Calculated properties

formula, space group, case, method, remark, mean density of states in a window of roughly ±0.4 eV centred on E_F [states/eV per atom]
Au₄Cu, I4/mmm, "substitutional platinum on the gold site (Pt_{Au}) (next to 8 Au and 4 Cu), 1 of 20 replaced", r2SCAN+SOC, "doubtful: the k-mesh, or the interpolation on it, may be too coarse", 0.267